Simulation summary

Q: What does DFT-r2SCAN give for the (031) surface of PbPa2O6 in Immm?
A: The surface energy per unit area is 0.63 J m-2.

Task: estimate the DFT-r2SCAN result for the (10-1) surface of HfNb4C3NH in Cm.
Answer: surface energy per unit area 2.25 J m-2

Q: What does DFT-r2SCAN give for the (01-13) Ca3Bi2Sc3S4 surface in P-3m1, trigonal?
A: The surface energy per unit area is 0.60 J m-2.

Q: What does r²SCAN+rVV10 give for the (100) surface of ZnIn8Al6SiP16 in P-4 (remark: may be polar)?
A: The surface energy per unit area is 1.01 J m-2.

Q: What does r²SCAN+rVV10 give for the (110) In5Te6 surface in C2/m, monoclinic?
A: The surface energy per unit area is 0.40 J m-2.

Q: What does DFT-r2SCAN give for the (100) Sc3In(AsO4)4 surface in P-4m2, tetragonal?
A: The surface energy per unit area is 0.67 J m-2.

Task: estimate the DFT-r2SCAN result for the (112) MnFe2Co surface in I4/mmm, tetragonal.
Answer: surface energy per unit area 2.33 J m-2

Task: estimate the DFT-r2SCAN result for the (114) surface of Ti3Ga in I4/mmm.
Answer: surface energy per unit area 2.09 J m-2

Task: estimate the DFT-r2SCAN result for the (010) InGa3Se5 surface in P1, triclinic (remark: may be polar).
Answer: surface energy per unit area 0.35 J m-2

Task: estimate the DFT-r2SCAN result for the (010) Magnéli phase Ti8O15 surface.
Answer: surface energy per unit area 1.21 J m-2

Q: What does DFT-r2SCAN give for the (001) Mo4Zn3Al8Si surface in P4/mmm, tetragonal?
A: The surface energy per unit area is 1.93 J m-2.

Task: estimate the DFT-r2SCAN result for the (111) Ba2CaSeO6 surface in Fm-3m, cubic.
Answer: surface energy per unit area 1.24 J m-2

Q: What does r²SCAN+U give for the (10-11) MnAs2O6 surface in P-31m, trigonal?
A: The surface energy per unit area is 0.96 J m-2.

Task: estimate the r²SCAN+rVV10 result for the (103) ordered Cs0.5Rb0.5ScO2 surface in P4mm, tetragonal.
Answer: surface energy per unit area 0.80 J m-2

Task: estimate the r²SCAN+rVV10 result for the (0001) CsPt3In4Ga2 surface in P3m1, trigonal (another cut).
Answer: surface energy per unit area 0.53 J m-2

Task: estimate the DFT-r2SCAN result for the (010) Ca13Pb2Ti15Tc2O48 surface in P1, triclinic.
Answer: surface energy per unit area 1.11 J m-2